compound; symmetry; system; functional; remark; result
TiAl; P4/mmm; neutral Al vacancy, removed Al referred to the pure element; RPBE on rescaled r²SCAN geometries; "not checked against measurements; run without spin, though r2SCAN would give the crystal moments"; ΔEf 2.72 eV
gaseous PH2F; -; name: fluorophosphine; CCSD(T)//ωB97X-D3(BJ); not checked against measurements; first adiabatic ionization energy 9.97 eV
bare tetragonal SrTiO3(001), TiO2-ended; -; "etch step *Ti + *OH + HCl(g) → *Ti-Cl + H2O(g) (HCl turning OH into H2O, with its Cl going to Ti; once the site has reacted with 1 HCl), 1.21 nm² cell"; r²SCAN+rVV10; "not checked against measurements; a barrierless path may exist; a better way to the gas may need less; the barrier may be largely the molecule's release from another site"; Ea,overall (largest rise from any state to a later one, incl. desorption) 1.34 eV
reaction [Cu(H2O)4]⁺ + H2NSO3⁻ ⇌ [Cu(H2NSO3)(H2O)3] + H2O in water; -; ligand, in any protonation state: sulfamate; PBE0-D3(BJ)/SMD//B3LYP-D4 with 12 explicit outer waters; "the same calculation in ωB97M-V/SMD missed its lab check; the method's mean absolute error on like measurements is 2.2 log units"; log10 of the complex formation constant at 25 °C 3.4
thermal atomic layer deposition of Ir on Ir(211) from Ir(CH2CHCH2)3 and H2, with Ir(CH2CHCH2)3 dosed first; -; doses: 10 Pa for 2 s then 100 Pa for 10 s, with 5 s purges; a mean-field microkinetic model on optB88-vdW//rev-vdW-DF2 (worse than guessing on published processes); "this model missed its lab check; every site acts as a step edge in the model; the precursor already loosens a ligand as it lands; the model has no sink for the precursor's carbon, so any that stays limits growth; self-limited growth; growth that counts as self-limited may still rise with the dose"; "net Ir gain per ALD cycle at a substrate temperature of 100 °C 14 atoms/nm²; net Ir gain per ALD cycle at a substrate temperature of 300 °C 27 atoms/nm²"
I4/mmm Pt2Si(112) with one adsorbed O atom per cell; -; surface unit cell of area 137 Å²; PBEsol + Boltzmann transport; the same calculation in r2SCAN missed its lab check on pure metals; "1 - p (0 for a specular surface) 0.799; surface-scattering contribution to the resistivity–thickness product per surface, thick-film limit, averaged over current directions 24.11 μΩ cm nm; dρ/d(1/t) per surface in the thick-film limit, J ∥ [11-1] 19.60 μΩ cm nm; dρ/d(1/t) per surface in the thick-film limit, J ∥ [1-10] 28.61 μΩ cm nm; diffuse electron scattering cross section per defect 2.5 Å²; Δ(ρd) at 1 defect/nm², relative to the clean surface 0.77 μΩ cm nm"
gas-phase reaction Al(N(CH3)2)2Cp → AlH(N(CH3)2)Cp + CH3NCH2; -; -; PBE0-D3(BJ); not checked against measurements; "heat of reaction, ΔH, at 298 K 153.9 kJ mol⁻¹; reaction entropy at 298 K and 1 bar 177 J/(mol K)"
NH2/NH-terminated β-Si3N4(0001) (6.0 NH2 nm⁻², 6.0 NH nm⁻²); -; reaction N-H* + SiCl4 → N-SiCl3* + HCl (first ligand exchange), cell cross-section 1.50 nm² parallel to the surface; HSE06-D3(BJ)//r²SCAN+rVV10; not checked against measurements; "pre-reaction adsorption energy, negative when bound -0.64 eV; reaction energy ΔE, separated reactants → separated products -0.50 eV; reaction energy to the adsorbed product state, referenced to the separated reactants, before desorption -0.44 eV; energy needed to release the adsorbed product into the gas phase -0.06 eV"
gaseous GeCl3(NiPr2); -; name: trichloro(diisopropylamino)germane; binary-encounter-Bethe (BEB) theory on Hartree-Fock orbitals with an ωB97M-V threshold; not checked against measurements; "Maxwellian electron-impact ionization rate coefficient at Te = 2 eV 4.7e-16 m³/s; Maxwellian electron-impact ionization rate coefficient at Te = 3 eV 4.2e-15 m³/s; Maxwellian electron-impact ionization rate coefficient at Te = 5 eV 3.1e-14 m³/s; Maxwellian electron-impact ionization rate coefficient at Te = 10 eV 1.8e-13 m³/s"
gaseous GeH2Et; -; name: ethyldihydridogermanium; r²SCAN-D4//ωB97X-D3(BJ); not checked against measurements; "first vertical ionization energy 8.07 eV; first adiabatic ionization energy 7.31 eV; electron affinity at the fixed neutral geometry 0.75 eV; AEA 1.41 eV; VDE (anion) 1.86 eV"
asymmetric 54.0° grain boundary (-2 -11 8)/(-4 -1 2) (Σ63) in fcc Cu; -; -; DFT-PBEsol; not checked against measurements; grain boundary energy 1.01 J/m2
the aqueous cleavage of the Si-N bond of Si(NH2)2F-NHSiH3 (a cluster model of silicon nitride) by HF; -; no further explicit waters, etchant at 1 mol/L, associative path; r²SCAN-D4/SMD//B3LYP-D4; "this method missed its lab check; the change with temperature is unreliable; probably overstates the barrier, as another protonated group would leave first; ωB97M-V's Si-N barriers are far below those from measured etch rates"; log10 of the per-bond transition state theory rate in s⁻¹ at 80 °C in 1 M etchant -5.7
amorphous multicomponent oxide with In, Ga and Zn cations in a mole ratio of 1:1:4; -; "O atom (bonded to 1 Ga and 3 Zn; 3.78 Å from the defect) at interstitial H (charge -1; as a hydroxyl; nearest metals Zn at 2.5 Å, Zn at 2.5 Å, Zn at 2.5 Å, Zn at 2.6 Å and Zn at 3.1 Å)"; DFT-r2SCAN; "such values missed their lab check; a learned potential made the glass; metals trap two of the electrons, and in HSE06 such forms are almost never as stable as charge +1"; "¹⁷O C_Q 2.39 MHz; ηQ 0.60"
surface reaction HCOOH* + O* ⟶ HCOO* + OH* on the Mo(111) slab; -; -; rev-vdW-DF2; not checked against measurements; ΔE_rxn (species adsorbed separately) -0.44 eV
gaseous LaCl2I; -; name: dichloroiodolanthanum; r²SCAN-D4//ωB97X-D3(BJ); not checked against measurements; "first adiabatic ionization energy 8.94 eV; AEA 1.69 eV"
α-Al2O3; R-3c; Ru on Al's site, net spin 3 μB at charge +2 and 2 μB at charge +1; DFT-HSE06; such barriers missed their lab check, and real ones can be far lower; "classical activation energy for hole capture at charge +1, from the CC diagram 0.05 eV; Marcus barrier for valence-band hole capture by the +1 charge state 0.04 eV"
LuCd2; P6/mmm, No. 191; -; PBEsol + Boltzmann transport; "the same calculation in r2SCAN missed its lab check; the phonons aren't converged; the lattice has imaginary phonons at 295 K in one or more functionals"; "ρa(673 K), phonon-limited 40.7 μΩ cm; phonon-limited electrical resistivity along c at 673 K 30.1 μΩ cm; ρph,avg at 673 K (average over directions) 36.4 μΩ cm"
CH3NH2* on the Mo/N-terminated β-Mo2N(001) surface; -; -; rev-vdW-DF2; -; "adsorption zero-point energy difference, adsorbed minus free state 0.09 eV; net adsorbate charge (Bader partitioning of the electron density) 0.05 e; Δφ on adsorption at 1.08 nm² per adsorbate -0.70 eV; highest harmonic vibrational frequency of the adsorbate 3382 cm-1"
AlN(10-10) with one NH2 on each surface Al atom and one H on each surface N atom; -; "Al atom (in CH5AlN; bonded to N and C, and to 2 N of the surface) of the adsorbed product of the step N-AlMe2* + NH3 → N-AlMe(NH2)* + CH4 (earlier: AlMe3 monomer binds at N-H and loses Me as CH4), areal coverage of 1.08 per square nanometer"; r²SCAN ΔSCF on r²SCAN+rVV10 geometries; "its lab check passed, but had no case like this; its calibration, in a metal, may not carry over; the product may have lower forms"; Al 2p3/2 core ionization energy (relative to the vacuum level of the surface with no adsorbate, calibrated using one experimental peak) 77.34 eV
GaAs; F-43m, No. 216; tensile loading in the [110] direction, uniaxial stress state; RPBE; not checked against measurements; engineering strain corresponding to the ideal tensile strength 25 %
monoclinic (P21/c) ZrO2 with Y on 12.5% of the cation sites and Mo on 6.25% of the cation sites; -; stress-free, one quasi-random Zr26Y4Mo2O64 cell; DFT-r2SCAN; not checked against measurements; "short lattice constant of the pseudocubic cell 5.177 Å; intermediate pseudocubic lattice parameter 5.246 Å; longest pseudocubic lattice constant 5.347 Å"
ZnO; P6_3mc, No. 186; Br substituting for O at the I1 intrinsic stacking fault on (0001), q = +1; PBEsol on r²SCAN geometries; not checked against measurements; "dopant segregation energy at the site closest to the fault plane, taken from the side of the polar fault with the lower dopant energy, negative values meaning segregation is favored 0.019 eV; dopant segregation energy at the most favorable site near the fault, taken from the side of the polar fault with the lower dopant energy, negative values meaning segregation is favored -0.030 eV"
an adlayer of NH on Si-terminated hexagonal MoSi2(10-11); -; 1.07 nm² cell; RPBE//rev-vdW-DF2; "not checked against measurements; the surface itself rearranges; lies above a mixture of thinner and denser layers in rev-vdW-DF2; may be far too high, as forms that rebuild the surface were set aside"; adlayer formation energy per adsorbate at 16.9/nm², with gaseous NH3 and H2 as reference states 0.31 eV
amorphous SiO2 with 4.1 OH per 100 Å² of surface; -; "reaction O-H* + MoCl5 → O-MoCl4* + HCl at a full inhibitor layer of trimethoxy(propyl)silane (bound by Si(nPr)(OMe)3 + H* → SiC5H13O2* + CH4O; 2.8 per nm²), 1.45 nm² supercell, gas pressure 10 Pa"; transition-state theory on r²SCAN+rVV10; "not checked against measurements; a higher saddle may lie on the way; one patch of a glass that a learned potential made; the slab has a lower form; with estimated vibrations"; "log10(net TOF / s⁻¹) at 250 °C, without competing reactions -24.5; log10(net TOF / s⁻¹) at 400 °C, without competing reactions -19.2; log10(net TOF / s⁻¹) at 550 °C, without competing reactions -15.8"